Calculated properties

hydroxylated wurtzite ZnO(0001) (5.6 bridging OH/nm²), surface Zn atom (bonded to 3 O, and to N of the adsorbate; 1.1 Å below the adsorbate-free surface's top heavy atom) beside the adsorbed product of the step O-H* + Hf(NMe2)4 → O-Hf(NMe2)3* + HNMe2, surface concentration Γ = 0.92 nm⁻² | PBEsol ΔSCF on r²SCAN+rVV10 geometries (remark: its lab check passed, but had no case like this; the slab has an unscreened polarization field; the slab's own field lowers the top's lines by roughly 0.2 eV against the substrate's; its calibration, in a metal, may not carry over; the product may have lower forms) | core-level Zn 2p3/2 binding energy (from the vacuum level of the adsorbate-free surface, calibrated to one measured line): 1024.20 eV
N_O in amorphous In-Ga-Zn-O (In:Ga:Zn = 1:1:4), O site originally coordinated by three Zn at 1.91, 1.95 and 1.96 Å and one In at 2.18 Å | hybrid DFT (HSE06) (remark: a learned potential made the glass; not checked against measurements, and a related check on crystals missed; a single hole may be bound too weakly; one site in one model) | transition level below conduction band (+1/0): 1.09 eV | transition level below conduction band (0/-1): 0.55 eV | transition level above valence band (+1/0): 1.29 eV | transition level above valence band (0/-1): 1.83 eV